First-principles data

compound  space group  case  functional  remark  result
polar orthorhombic (Pca21) ZrO2 with Al on 6.25% of the cation sites and compensating vacancies on 1.56% of the O sites, with the dopants filling adjacent cation planes in turn, normal to the polar phase's c axis  -  stress-free, Zr30Al2O63 cell, single domain, axis 1 the long one and 3 along the polarization as counted from fluorite  r²SCAN+rVV10  -  clamped-ion term e33^(0) 0.61 C/m²; internal-strain contribution to the piezoelectric constant e33 -2.18 C/m²; clamped-ion elastic stiffness constant c33 429 GPa
surface reaction SiH₂Cl₂* → SiH₂Cl* + Cl* on the silicon-terminated (111) face of C54-phase TiSi₂ at an initial N(CH₃)₂ coverage of 3.7 per nm²  -  lateral cell area: 1.36 nm²  rev-vdW-DF2  this method missed its lab check on clean surfaces' barriers; the layer rearranges into a higher form than its reference, and a lower one may exist; any barrier to entering the layer is left out  E_TS relative to the gas-phase reactant 0.64 eV
wurtzite AlN  P63mc  Sc on Al's site next to a vacancy of Al, charge -3  r²SCAN  such values missed their lab check, which had only other elements  initial-state Al 2p core-level binding-energy shift relative to the perfect crystal, averaged over 2 atoms 2.7 Å from the defect center -1.67 eV; initial-state Al 2p core-level binding energy shift relative to the pristine crystal for an atom 3.4 Å from the defect center -1.69 eV; initial-state Al 2p core-level binding energy shift relative to the pristine crystal for an atom 3.5 Å from the defect center -1.21 eV; initial-state Al 2p core-level binding energy shift relative to the pristine crystal for an atom 3.7 Å from the defect center -1.02 eV; initial-state Al 2p core-level binding-energy shift relative to the perfect crystal, averaged over 2 atoms 4.0 Å from the defect center -1.69 eV; initial-state Al 2p core-level binding-energy shift relative to the perfect crystal, averaged over 2 atoms 4.2 Å from the defect center -1.61 eV
cubic diamond (C)  -  sulfur at a substitutional site complexed with sulfur at a substitutional site (S_C–S_C), charge +1, spin 1/2, about C2h symmetry, nucleus: C with 4 C at 1.52 to 1.56 Å, 2.91 Å from the atom with the most spin, mean of 4 alike  HSE06  -  isotropic ¹³C hyperfine coupling constant 11.1 MHz; dipolar ¹³C hyperfine coupling constant T (A∥ = a_iso + 2T) 0.48 MHz; spin-up minus spin-down electron count in the atom's Voronoi cell 0.003 electrons; N_s↑ − N_s↓ in the atom's PAW sphere 0.001 electrons; p contribution to the site's PAW-sphere spin magnetisation 0.001 electrons
gas-phase dissociative ionization e⁻ + CoCp(CO)(OH2) → CoCp(CO) + H2O⁺ + 2 e⁻  -  -  B2GP-PLYP-D3(BJ)//ωB97X-D3(BJ)  not checked against measurements; a ground state's spin is unsure; spin-contaminated  E_th (thermochemical, 0 K) 12.16 eV
reactant complex of the gas-phase ligand exchange Ru(Me-amd)2(CO)2 + AlCl3 → Ru(Me-amd)Cl(CO)2 + Al(Me-amd)Cl2  -  singlet; Me-amd: N,N'-dimethylacetamidinate  PBE0-D3(BJ)//ωB97X-D3(BJ)  not checked against measurements  enthalpy change from the free reactants at 298 K -170.9 kJ mol⁻¹
cobalt precursor CCTBA adsorbed on a clean titanium (0001) surface  -  coverage 0.84 per nm², reacted: 1 of its Co on 3 Ti, 1 of its O on 1 Ti, 5 of its C on 3 Ti, 4 of its O on 3 Ti, 1 of its Co on 2 Ti, rearranged, and in the adsorbate 1 Co-Co bond opened and 1 C-C and 1 Co-C bonds formed  r²SCAN+rVV10  this method missed its lab check; the slab's magnetism is unchecked; the slab's magnetism is probably much exaggerated; other products may be lower  adsorption energy of the reacted state relative to the gas-phase molecule (negative if exothermic) -15.09 eV
an α-In2Se3-type monolayer of AlInS2Se (S-Al-Se-In-S from the bottom)  -  the polar form is the one with its fourfold metal below, uniform polarization reversal at fixed lattice  r²SCAN+rVV10  not checked against measurements  switching barrier, polar → reversed form 186.82 meV per 5-atom cell; reverse switching barrier (reversed → polar) 38.10 meV per 5-atom cell
Al(CH₃CH(CH₂)CH₃)2(Me-amd)(ad) → Al(CH₃CH(CH₂)CH₃)(Me-amd)(ad) + CH₃CH(CH₂)CH₃(ad) (Al₃Sc(111) slab, Al/Sc termination)  -  Me-amd: N,N'-dimethylacetamidinate  harmonic transition-state theory on rev-vdW-DF2  this method missed its lab check on barriers  log10 γ at 300 °C, γ = reaction probability per gas-surface collision -0.8
bare WC(0001), ending in W  -  ordered monolayer of the carboxylic acid C19H38O2 (R-COOH → RCOO* + ½ H2, R = octadecyl), surface density 5.47 molecules per nm², 2 in each cell  rev-vdW-DF2  not checked against measurements  substrate work function before coating 5.15 eV
amorphous InGaO_x (In/Ga = 1/2)  -  O atom (bonded to 1 In and 2 Ga; 2.69 Å from the defect) (the lower in coupling of 2 such) at an O vacancy holding one H (charge +1; as H on metal; the missing O was bonded to 3 Ga; nearest metals Ga at 1.9 Å, Ga at 2.3 Å, Ga at 2.7 Å, Ga at 2.9 Å and Ga at 2.9 Å)  r²SCAN  such values missed their lab check; a learned potential made the glass  ¹⁷O quadrupole coupling constant (C_Q) 3.29 MHz; EFG asymmetry parameter η 0.71
wurtzite GaN  P63mc  Ru on Ga's site, charge +2, spin 1/2, about Cs symmetry, nucleus: Ga with 4 N at 1.92 to 2.05 Å, 3.24 Å from the atom with the most spin, mean of 2 alike  HSE06  the isotropic part lacks core polarization  isotropic hyperfine parameter a(⁶⁹Ga) 29.7 MHz; axial hyperfine coupling constant b of ⁶⁹Ga (with A∥ = a + 2b) 6.83 MHz
AlH(CH₃) on chlorine-covered, Al-terminated θ-CuAl₂(001) (Cl coverage 9.6 nm⁻²)  -  lateral cell area: 1.46 nm²  rev-vdW-DF2  the surface itself rearranges; an adsorbed state may be short-lived; the layer has a lower arrangement that the search missed; may include a further rebuilding of the surface  work-function difference between the surface with and without the adsorbate -0.23 eV; highest harmonic vibrational frequency of the adsorbate 3034 cm-1
monoclinic ZrO₂  P2₁/c, no. 14  substitutional titanium on the zirconium site complexed with an oxygen vacancy (Ti_Zr–V_O), charge -1, spin 1/2, on the O site with 3 Zr at a mean 2.09 Å, about C1 symmetry, nucleus: Zr with 6 O at 2.04 to 2.29 Å, 3.36 Å from the atom with the most spin  r²SCAN on HSE06 geometries  not checked against measurements; the sign means little, as η is near 1  quadrupolar coupling constant of ⁹¹Zr 32.3 MHz
otherwise clean InAs(110)  -  reaction PH3(g) + CH3* → PH2* + CH4(g) (exchange with a surface group; the molecule's H atom bonds to the surface group's C atom, and the rest of the molecule stays on the surface) at a surface In atom, a neighbouring As bears H, 1.57 nm² cell  r²SCAN+rVV10  -  Bader charge of the reacting In atom at the transition state 0.94 e; Bader charge of the reacting C atom at the transition state -0.42 e; Bader charge of the reacting P atom at the transition state 0.82 e; Bader charge of the reacting H atom at the transition state 0.18 e
Hf_Si near the o-Hf₀.₅Zr₀.₅O₂(100)/a-SiO₂ interface  -  at a depth of 1.2 Å in amorphous SiO₂ from interface 2, 4-fold coordinated by O  TASK  one site in one model; a metastable level in HSE06; its rebonding leaves an atom further out short of a bond; involves a charge at which the stack's own anions bond to each other; the same calculation in HSE06 missed its lab check  CTL (+2/+1) relative to the o-Hf₀.₅Zr₀.₅O₂ VBM 0.79 eV
VN (vanadium nitride)  P6̄m2, no. 187  vacancy-mediated migration of silicon, N-site substitutional–vacancy pair, vacancy also on the N site  RPBE on r²SCAN geometries  not checked against measurements; a structure wasn't relaxed in its final electronic state; an upper bound; activation energies built on it missed their lab check  barrier to migration parallel to the (001) plane 3.38 eV; upper bound on the barrier to 3D long-range migration, E_m 4.29 eV; energy of the highest solute–vacancy exchange transition state above the lowest-energy solute–vacancy pair 1.61 eV
β-Si₃N₄(0001) (6.0 NH₂/nm², 6.0 NH/nm²)  -  N atom (in a molecule with no bond to the surface; bonded to 2 C and Si; accepting an H bond from N; one of 2 alike) of intact adsorbed SiH2(NEt2)2, areal coverage of 0.67 per square nanometer  PBEsol ΔSCF on r²SCAN+rVV10 geometries  its lab check passed, but had no case like this  binding energy E_b of the nitrogen 1s level with respect to the vacuum level of the surface without adsorbates (calibrated to one measured line) 402.85 eV; N 1s BE shift from the substrate signal 2.30 eV
In-for-Ru substitution in amorphous Ru₈₀P₂₀  -  unweighted average over sites  PBEsol on r²SCAN geometries  not checked against measurements; a learned potential made the glass  ΔE_sub, reference: bulk In, bulk Ru 0.34 eV
a-InGaZnO₄ obtained at a quenching rate of 3 K ps⁻¹  -  In atom (with a share of the trapped electrons; neighbours O at 2.07, 2.12 and 2.13 Å; nearest metal In at 2.86 Å; 1.89 Å from the defect) at an O vacancy (charge 0; the missing O was bonded to 2 In and 2 Zn; nearest metals In at 1.9 Å, In at 1.9 Å, Zn at 2.2 Å, Zn at 2.3 Å and Ga at 3.4 Å)  HSE06 on r²SCAN geometries  such values missed their lab check, which had only other elements; a learned potential made the glass  nuclear quadrupole interaction constant C_Q(¹¹⁵In) 247 MHz; EFG asymmetry parameter η 0.86
Zn-alloyed CaTiO₃ perovskite with 1 Zn on the Ca sublattice per 8 formula units  -  zero-stress geometry, space group Pm, pseudocubic axes labelled so that a ≤ b ≤ c  PBEsol  not checked against measurements; the perovskite cell's tilts and polarity may come from its cation order; the cell is polar, so this may be a frozen ferroelectric's response; includes local shifts around the defects  ionic polarization P_ion (nominal charges) 26.6 μC cm⁻²
cubic SrTiO₃  Pm3̄m, no. 221  substitutional iridium on the strontium site (Ir_Sr)  r²SCAN with HSE06 band edges  spin-orbit coupling matters here, and is left out; less sure for a partly filled d or f shell; the host's gap is unsure  ε(1+/1−) − E_v 2.48 eV; E_c − ε(1+/1−) 0.85 eV
N-site Cl at the (112̄1) twin boundary in TaN (WC structure type)  -  energetically preferred site, 0.66 nm² of boundary area per solute atom  r²SCAN  -  smallest Cl-Ta spacing around the Cl solute 2.39 angstrom; smallest Cl-N spacing around the Cl solute 2.69 angstrom; Bader charge on the Cl solute atom -0.94 e; volume of the Voronoi polyhedron around the Cl solute 13.2 Å³
Si(110), with one H on each top Si atom, then modified (added H: 3.2 per nm²)  -  recoil ejection of H from the surface, kick along the outward normal to the H atom, which has 1 H-Si bond to the surface and is outermost, 1.25 nm² cell at 0 K  r²SCAN  -  H–Si bond length to the surface before the recoil 1.49 angstrom; Bader effective charge of the struck hydrogen atom before momentum transfer -0.62 e